Calculated properties

formula  case  method  remark  result
amorphous In-Ga-Zn oxide (In:Ga:Zn = 1:4:1)  O atom (bonded to 2 In, 1 Ga and 1 Zn; 3.39 Å from the defect) at an O vacancy holding one H (charge +1; as H on metal; the missing O was bonded to 2 Ga; nearest metals Ga at 1.8 Å, Ga at 2.4 Å, Zn at 2.7 Å, Ga at 2.9 Å and Zn at 3.0 Å)  HSE06 on r2SCAN geometries  such values missed their lab check; a learned potential made the glass  NQCC C_Q for ¹⁷O -3.36 MHz
amorphous multicomponent oxide with In, Ga and Zn cations in a mole ratio of 1:1:4  O atom (bonded to 1 Ga and 2 Zn; to 1 In, 1 Ga and 2 Zn without the defect; 3.46 Å from the defect) at an O vacancy (charge +2; the missing O was bonded to 1 In, 1 Ga and 2 Zn; nearest metals Zn at 2.1 Å, Zn at 2.3 Å, Ga at 2.3 Å, In at 2.6 Å and Ga at 2.9 Å)  HSE06 on r2SCAN geometries  such values missed their lab check; a learned potential made the glass  NQCC C_Q for ¹⁷O 2.34 MHz
amorphous oxide of In and Ga in the atomic ratio 2:1  O atom (bonded to 3 In and 1 Ga; 3.53 Å from the defect) at an O vacancy holding two H (charge +2; as one H on metal and a hydroxyl; the missing O was bonded to 1 In and 2 Ga; nearest metals Ga at 1.8 Å, Ga at 2.0 Å, In at 2.6 Å, In at 3.3 Å and In at 3.3 Å)  LAK on r2SCAN geometries  such values missed their lab check; a learned potential made the glass; includes a lasting rearrangement of the glass  NQCC C_Q for ¹⁷O -3.52 MHz
amorphous oxide of In and Ga in the atomic ratio 1:5  O atom (neighbours Ga at 1.85 Å (which has 5 O), Ga at 1.86 Å (3 O), Ga at 1.88 Å (5 O); 2.91 Å from the defect) at interstitial H (charge -1; as H on metal; nearest metals Ga at 1.5 Å, Ga at 2.2 Å, Ga at 2.6 Å, Ga at 3.2 Å and Ga at 3.3 Å)  HSE06 on r2SCAN geometries  such values missed their lab check; a learned potential made the glass; usually not the lowest form at this charge  NQCC C_Q for ¹⁷O 5.46 MHz; quadrupolar asymmetry parameter η$_Q$ 0.13
amorphous multicomponent oxide with In, Ga and Zn cations in a mole ratio of 1:2:1  O atom (bonded to 3 Ga; 2.81 Å from the defect) at an O vacancy holding one H (charge +1; as H on metal; the missing O was bonded to 1 In and 2 Ga; nearest metals Ga at 1.8 Å, Ga at 2.2 Å, In at 3.3 Å, In at 3.4 Å and Ga at 3.5 Å)  r2SCAN  such values missed their lab check; a learned potential made the glass  NQCC C_Q for ¹⁷O 5.55 MHz; quadrupolar asymmetry parameter η$_Q$ 0.54
amorphous multicomponent oxide with In, Ga and Zn cations in a mole ratio of 3:2:1  O atom (bonded to 3 In; 3.93 Å from the defect) at an O vacancy with one H 2.0 Å away (charge -1; as H on metal; the missing O was bonded to 3 In and 1 Ga; the metals nearest to the vacant site are Ga at 1.8 Å, In at 1.8 Å, In at 2.2 Å, In at 2.4 Å and Ga at 3.8 Å)  r2SCAN  such values missed their lab check; a learned potential made the glass; it may ionize in a larger cell; metals trap two of the electrons, and in HSE06 such forms are almost never as stable as charge +1  NQCC C_Q for ¹⁷O 5.22 MHz; quadrupolar asymmetry parameter η$_Q$ 0.48
amorphous oxide of Ga and Zn in the atomic ratio 2:1  O atom (bonded to 3 Ga and 1 Zn; 3.43 Å from the defect) at an O vacancy holding two H (charge +2; as one H on metal and a hydroxyl; the missing O was bonded to 2 Ga and 1 Zn; nearest metals Ga at 1.8 Å, Ga at 1.9 Å, Zn at 3.2 Å, Ga at 3.4 Å and Ga at 3.5 Å)  HSE06 on r2SCAN geometries  such values missed their lab check; a learned potential made the glass  NQCC C_Q for ¹⁷O 2.98 MHz
low-density amorphous InGaZnO$_4$ (4.75 g/cm³)  O atom (bonded to 2 In and 2 Zn; 2.68 Å from the defect) at an O vacancy (charge +2; the missing O was bonded to 3 In and 1 Ga; nearest metals In at 2.0 Å, In at 2.2 Å, Ga at 2.4 Å, In at 2.8 Å and Zn at 3.6 Å)  r2SCAN  such values missed their lab check; a learned potential made the glass; includes a lasting rearrangement of the glass; the sign means little, as η is near 1  NQCC C_Q for ¹⁷O -3.68 MHz; quadrupolar asymmetry parameter η$_Q$ 0.93
amorphous oxide of In and Zn in the atomic ratio 2:1  O atom (bonded to 1 In and 3 Zn at 1.94 to 2.20 Å), quenched structure 7, no defects  r2SCAN  such values missed their lab check; a learned potential made the glass  NQCC C_Q for ¹⁷O 3.74 MHz; quadrupolar asymmetry parameter η$_Q$ 0.17
amorphous oxide of In and Zn in the atomic ratio 1:3  O atom (bonded to 2 In and 1 Zn; to 2 In and 2 Zn without the defect; 2.85 Å from the defect) at interstitial H (charge -1; as H on metal; nearest metals Zn at 1.6 Å, In at 1.9 Å, Zn at 2.4 Å, Zn at 3.1 Å and Zn at 3.4 Å)  HSE06 on r2SCAN geometries  such values missed their lab check; a learned potential made the glass; usually not the lowest form at this charge  NQCC C_Q for ¹⁷O 3.27 MHz
amorphous oxide of In and Ga in the atomic ratio 1:1  O atom (of a hydroxyl; neighbours Ga at 1.89 Å (which has 4 O), In at 2.16 Å (5 O), In at 2.61 Å (6 O); H at 1.040 Å; 1.04 Å from the defect) at interstitial H (charge +1; as a hydroxyl; nearest metals Ga at 2.4 Å, Ga at 2.7 Å, In at 2.8 Å, In at 2.8 Å and In at 2.8 Å)  r2SCAN  such values missed their lab check; a learned potential made the glass  NQCC C_Q for ¹⁷O 3.53 MHz; quadrupolar asymmetry parameter η$_Q$ 0.52
amorphous oxide of In and Zn in the atomic ratio 5:1  O atom (bonded to 4 In; 2.66 Å from the defect) at an O vacancy (charge +2; the missing O was bonded to 4 In; nearest metals In at 2.4 Å, In at 2.4 Å, In at 2.5 Å, In at 2.6 Å and Zn at 3.7 Å)  LAK on r2SCAN geometries  such values missed their lab check; a learned potential made the glass  NQCC C_Q for ¹⁷O 2.07 MHz
amorphous oxide of In and Zn in the atomic ratio 1:2  O atom (of a hydroxyl; neighbours In at 2.22 Å (which has 6 O), In at 2.23 Å (6 O); H at 0.968 Å; 0.97 Å from the defect) at interstitial H (charge -1; as a hydroxyl; nearest metals In at 2.5 Å, In at 2.6 Å, In at 2.8 Å, In at 2.9 Å and In at 3.3 Å)  LAK on r2SCAN geometries  such values missed their lab check; a learned potential made the glass; metals trap two of the electrons, and in HSE06 such forms are almost never as stable as charge +1; includes a lasting rearrangement of the glass  NQCC C_Q for ¹⁷O -7.45 MHz; quadrupolar asymmetry parameter η$_Q$ 0.22
amorphous oxide of In and Ga in the atomic ratio 1:2  O atom (bonded to 2 Ga at 1.79 to 1.83 Å), quenched structure 6, no defects  HSE06 on r2SCAN geometries  such values missed their lab check; a learned potential made the glass  NQCC C_Q for ¹⁷O 5.71 MHz
amorphous In-Ga oxide (In:Ga = 3:1)  O atom (bonded to 3 In and 1 Ga at 1.91 to 2.52 Å), defect-free, quenched sample 8  HSE06 on r2SCAN geometries  such values missed their lab check; a learned potential made the glass  NQCC C_Q for ¹⁷O -1.93 MHz
amorphous Ga-Zn oxide (Ga:Zn = 5:1)  O atom (bonded to 4 Ga at 1.87 to 2.23 Å), defect-free, quenched sample 8  HSE06 on r2SCAN geometries  such values missed their lab check; a learned potential made the glass  NQCC C_Q for ¹⁷O 4.43 MHz
amorphous Ga-Zn oxide (Ga:Zn = 1:2)  O atom (bonded to 2 Ga and 2 Zn; 2.74 Å from the defect) at an O vacancy holding one H (charge +1; as H on metal; the missing O was bonded to 3 Ga; nearest metals Ga at 1.8 Å, Ga at 1.9 Å, Ga at 2.5 Å, Zn at 3.4 Å and Zn at 3.6 Å)  r2SCAN  such values missed their lab check; a learned potential made the glass; includes a lasting rearrangement of the glass  NQCC C_Q for ¹⁷O -3.36 MHz; quadrupolar asymmetry parameter η$_Q$ 0.38
amorphous multicomponent oxide with In, Ga and Zn cations in a mole ratio of 2:3:1  O atom (bonded to 2 Ga; to 3 Ga without the defect; 3.03 Å from the defect) at interstitial H (charge -1; as H on metal; nearest metals Ga at 1.5 Å, Ga at 2.4 Å, Ga at 2.8 Å, Ga at 3.1 Å and Ga at 3.3 Å)  HSE06 on r2SCAN geometries  such values missed their lab check; a learned potential made the glass; usually not the lowest form at this charge; includes a lasting rearrangement of the glass  NQCC C_Q for ¹⁷O -4.82 MHz
amorphous multicomponent oxide with In, Ga and Zn cations in a mole ratio of 1:3:6  O atom (bonded to 2 Ga and 1 Zn; 2.90 Å from the defect) at an O vacancy holding two H (charge +2; as one H on metal and a hydroxyl; the missing O was bonded to 2 Ga and 1 Zn; nearest metals Ga at 1.8 Å, Ga at 1.9 Å, Zn at 2.6 Å, Zn at 3.2 Å and Ga at 3.4 Å)  r2SCAN  such values missed their lab check; a learned potential made the glass  NQCC C_Q for ¹⁷O 4.95 MHz; quadrupolar asymmetry parameter η$_Q$ 0.62
amorphous multicomponent oxide with In, Ga and Zn cations in a mole ratio of 3:1:2  O atom (bonded to 2 In and 2 Ga; to 2 In and 1 Ga without the defect; 2.42 Å from the defect) at an O vacancy with one H 2.0 Å away (charge -1; as H on metal; the missing O was bonded to 3 In; the metals nearest to the vacant site are In at 1.7 Å, In at 1.7 Å, In at 2.2 Å, Ga at 3.6 Å and Ga at 3.6 Å)  LAK on r2SCAN geometries  such values missed their lab check; a learned potential made the glass; metals trap two of the electrons, and in HSE06 such forms are almost never as stable as charge +1; the sign means little, as η is near 1  NQCC C_Q for ¹⁷O -1.87 MHz
amorphous oxide of Ga and Zn in the atomic ratio 1:5  O atom (bonded to 1 Ga and 2 Zn; 2.91 Å from the defect) at an O vacancy holding one H (charge +1; as H on metal; the missing O was bonded to 1 Ga and 2 Zn; nearest metals Ga at 1.8 Å, Zn at 1.9 Å, Zn at 2.4 Å, Zn at 3.3 Å and Zn at 3.6 Å)  HSE06 on r2SCAN geometries  such values missed their lab check; a learned potential made the glass  NQCC C_Q for ¹⁷O 5.07 MHz
amorphous multicomponent oxide with In, Ga and Zn cations in a mole ratio of 3:1:1  O atom (bonded to 1 In and 2 Ga; 3.77 Å from the defect) at interstitial H (charge -1; as a hydroxyl; nearest metals Ga at 2.5 Å, In at 2.6 Å, In at 2.7 Å, Zn at 2.8 Å and In at 2.8 Å)  r2SCAN  such values missed their lab check; a learned potential made the glass; it may ionize in a larger cell; metals trap two of the electrons, and in HSE06 such forms are almost never as stable as charge +1  NQCC C_Q for ¹⁷O 3.96 MHz; quadrupolar asymmetry parameter η$_Q$ 0.77
amorphous oxide of Ga and Zn in the atomic ratio 1:1  O atom (bonded to 3 Ga; 3.54 Å from the defect) at an O vacancy (charge +2; the missing O was bonded to 2 Ga and 1 Zn; nearest metals Zn at 2.1 Å, Ga at 2.1 Å, Ga at 2.5 Å, Ga at 3.1 Å and Ga at 3.7 Å)  HSE06 on r2SCAN geometries  such values missed their lab check; a learned potential made the glass; includes a lasting rearrangement of the glass  NQCC C_Q for ¹⁷O 4.44 MHz
amorphous multicomponent oxide with In, Ga and Zn cations in a mole ratio of 10:1:1  O atom (bonded to 2 In and 1 Ga; 2.63 Å from the defect) at an O vacancy with one H 2.3 Å away (charge -1; as H on metal; the missing O was bonded to 3 In; the metals nearest to the vacant site are In at 1.5 Å, In at 1.9 Å, In at 2.3 Å, In at 3.1 Å and In at 3.5 Å)  HSE06 on r2SCAN geometries  such values missed their lab check; a learned potential made the glass; it may ionize in a larger cell; metals trap two of the electrons, and in HSE06 such forms are almost never as stable as charge +1  NQCC C_Q for ¹⁷O -4.74 MHz